Calculated properties

At the r²SCAN level, the point defect Agᵢ in germanium shows a distance from the Ag atom to its nearest neighbour, Ge (charge +1) of 2.58 Å.